First-principles data

ωB97X-D3(BJ) predicts that gaseous Ti(NHMe)(OMe)3⁻ (doublet, anion of: trimethoxo(methylamido)titanium) has a zero point energy (ZPE) of 4.752 eV. ωB97X-D3(BJ) predicts that gaseous Ti(OMe)3⁺ (singlet, cation of: trimethoxotitanium) has a zero point energy (ZPE) of 3.444 eV. ωB97X-D3(BJ) predicts that gaseous WOF⁺ (triplet, cation of: fluorooxotungsten) has a zero point energy (ZPE) of 0.133 eV. ωB97X-D3(BJ) predicts that gaseous CFBr2I⁻ (doublet, anion of: dibromofluoroiodomethane) has a zero point energy (ZPE) of 0.201 eV, a min. harmonic vib. freq. of 48 cm⁻¹ and a highest harmonic frequency of 1050 cm⁻¹. ωB97X-D3(BJ) predicts that gaseous AsCl (name: arsenic monochloride) has a zero point energy (ZPE) of 0.028 eV and an ω$_{harm}$ of 444 cm⁻¹. ωB97X-D3(BJ) gives gaseous TaMe2⁻ (triplet, anion of: dimethyltantalum) (remark: a ground state's spin is unsure) a zero point energy (ZPE) of 1.775 eV. ωB97X-D3(BJ) predicts that gaseous TaClBr3 (name: tribromochlorotantalum) has a zero point energy (ZPE) of 0.101 eV, a min. harmonic vib. freq. of 46 cm⁻¹ and a highest harmonic frequency of 412 cm⁻¹. ωB97X-D3(BJ) predicts that gaseous BCl2(OSiMe3)⁻ (doublet, anion of: dichloro(trimethylsiloxy)borane) (remark: the ion is at best metastable) has a zero point energy (ZPE) of 3.298 eV. ωB97X-D3(BJ) gives gaseous InMe3(SMe2)⁻ (doublet, in loosely held pieces, anion of: (dimethyl sulfide)trimethylindium) (remark: the ion is at best metastable) a zero point energy (ZPE) of 4.939 eV. ωB97X-D3(BJ) predicts that gaseous GaH3(PMe3)⁻ (doublet, in loosely held pieces, anion of: trihydrido(trimethylphosphine)gallium) (remark: the ion is at best metastable) has a zero point energy (ZPE) of 3.577 eV. ωB97X-D3(BJ) gives gaseous RuEt(CO)2⁻ (singlet, anion of: dicarbonyl(ethyl)ruthenium) a zero point energy (ZPE) of 2.178 eV. ωB97X-D3(BJ) gives gaseous CClBr2⁺ (singlet, cation of: dibromochloromethyl radical) a zero point energy (ZPE) of 0.206 eV. ωB97X-D3(BJ) predicts that gaseous InH2(NMe2) (name: (dimethylamido)dihydridoindium) has a zero point energy (ZPE) of 2.565 eV. ωB97X-D3(BJ) gives gaseous ZrCl(NH2)⁻ (doublet, anion of: amidochlorozirconium) a zero point energy (ZPE) of 0.645 eV, a min. harmonic vib. freq. of 73 cm⁻¹ and a highest harmonic frequency of 3665 cm⁻¹. ωB97X-D3(BJ) predicts that gaseous Si(CF3)2⁺ (doublet, rearranged, cation of: bis(trifluoromethyl)silicon) has a zero point energy (ZPE) of 0.780 eV. ωB97X-D3(BJ) gives gaseous Ni(OMe)⁺ (triplet, cation of: methoxonickel) a zero point energy (ZPE) of 1.096 eV, a min. harmonic vib. freq. of 89 cm⁻¹ and a highest harmonic frequency of 3152 cm⁻¹. ωB97X-D3(BJ) gives gaseous CrS3⁺ (doublet, rearranged, cation of: chromium trisulfide) a zero point energy (ZPE) of 0.118 eV. ωB97X-D3(BJ) gives gaseous Mo(PF3)5 (name: pentakis(trifluorophosphine)molybdenum) a zero point energy (ZPE) of 1.497 eV. ωB97X-D3(BJ) predicts that gaseous SnF(OH)2⁺ (singlet, cation of: fluorodihydroxotin) has a zero point energy (ZPE) of 0.790 eV, a min. harmonic vib. freq. of 139 cm⁻¹ and a highest harmonic frequency of 3785 cm⁻¹. ωB97X-D3(BJ) gives gaseous SnI⁻ (triplet, anion of: tin monoiodide) a zero point energy (ZPE) of 0.010 eV and an ω$_{harm}$ of 160 cm⁻¹. ωB97X-D3(BJ) gives gaseous Al(NEtMe2) (name: (ethyldimethylamine)aluminium) a zero point energy (ZPE) of 4.128 eV. ωB97X-D3(BJ) gives gaseous Hf(GeH3)Cl3 (name: trichloro(germyl)hafnium) a zero point energy (ZPE) of 0.721 eV, a min. harmonic vib. freq. of 60 cm⁻¹ and a highest harmonic frequency of 2154 cm⁻¹. ωB97X-D3(BJ) predicts that gaseous SiMeF3⁻ (doublet, anion of: trifluoro(methyl)silane) (remark: the ion is at best metastable) has a zero point energy (ZPE) of 1.186 eV, a min. harmonic vib. freq. of 90 cm⁻¹ and a highest harmonic frequency of 3124 cm⁻¹. ωB97X-D3(BJ) gives gaseous Si(NCO)2 (name: bis(isocyanato)silicon) a zero point energy (ZPE) of 0.757 eV, a min. harmonic vib. freq. of 52 cm⁻¹ and a highest harmonic frequency of 2377 cm⁻¹. ωB97X-D3(BJ) predicts that gaseous SiH2(vinyl)⁺ (singlet, cation of: dihydrido(vinyl)silicon) has a zero point energy (ZPE) of 1.611 eV, a min. harmonic vib. freq. of 224 cm⁻¹ and a highest harmonic frequency of 3250 cm⁻¹. ωB97X-D3(BJ) gives gaseous Sn(tBu)(NMe2)2 (name: (tert-butyl)bis(dimethylamido)tin) a zero point energy (ZPE) of 7.768 eV. ωB97X-D3(BJ) predicts that gaseous BH(OH2)⁺ (doublet, cation of: aquahydridoboron) has a zero point energy (ZPE) of 0.972 eV, a min. harmonic vib. freq. of 470 cm⁻¹ and a highest harmonic frequency of 3694 cm⁻¹. ωB97X-D3(BJ) predicts that gaseous HfCpCl⁺ (doublet, cation of: chloro(cyclopentadienyl)hafnium) has a zero point energy (ZPE) of 2.342 eV. ωB97X-D3(BJ) predicts that gaseous Ge(SMe)4⁺ (doublet, cation of: tetrakis(methanethiolato)germane) has a zero point energy (ZPE) of 4.329 eV. ωB97X-D3(BJ) gives gaseous CuCl(NH2) (name: amidochlorocopper) a zero point energy (ZPE) of 0.696 eV, a min. harmonic vib. freq. of 95 cm⁻¹ and a highest harmonic frequency of 3631 cm⁻¹. ωB97X-D3(BJ) gives gaseous SiCl3(OSiMe3)⁺ (doublet, cation of: trichloro(trimethylsiloxy)silane) a zero point energy (ZPE) of 3.267 eV. ωB97X-D3(BJ) gives gaseous BF3(OMe2)⁺ (doublet, in loosely held pieces, cation of: (dimethyl ether)trifluoroboron) a zero point energy (ZPE) of 2.448 eV.